LDA run on InAl4Sb2As3 (space group I-4m2) finished: calculated VBM–CBM gap = 0.8 eV
revTPSS run on GeTe3 (space group P4/mmm) finished: formation energy from the elements = 0.0 eV atom⁻¹
MACE-MPA-0 (machine-learned potential) run on Fe3Ir3Co8 (space group Cmmm), -3% strain applied along the [010] axis finished: ΔE vs. the undeformed cell = 5.180 meV/atom, uniaxial stress (tension positive) = -4.444 GPa
EAM (force field) run on Co2Cu5Ni5 (space group C2/m) finished: cell volume per atom = 11 Å³ per atom
r²SCAN run on Co7Ni2 (space group P-31m) finished: density of states within about 0.2 eV of the Fermi energy = 0.894 states/eV per atom, spin polarisation of the electronic states near the Fermi level = -70.95 %, G_VRH = 98.23 GPa, polycrystalline Young's modulus (Hill) = 256.2 GPa, c11 = 386.9 GPa, c12 = 156.5 GPa
MACE-MPA-0 (machine-learned potential) run on CrTi2HfN4 (space group R3m) finished: bulk modulus K = 248 GPa
PBEsol+U run on La2CoAlO6 (space group R-3) finished: calculated VBM–CBM gap = 2.2 eV
LAK run on GePb8C3 (space group P3m1), -1% biaxial strain in the (0001) plane finished: density of states within about 0.4 eV of the Fermi energy = 0.408 states/eV per atom
PBEsol run on PuGa (space group I4/mmm) finished: formation energy from the elements = -0.5 eV atom⁻¹
r²SCAN run on Sr4Mg5La (space group P4/mmm) finished: unit cell dimension a = 4.123 Å, lattice constant c = 21.01 Å, density = 2.840 g/cm^3, nearest-neighbor distance averaged over all atoms = 3.571 Å
HSEsol run on CaVS3 (space group Pnma) finished: net magnetization = 0.2 μ_B/atom
r²SCAN+D3(BJ) run on Ti2SnPtSe8 (space group P2/m) finished: cell volume per atom = 23 Å³ per atom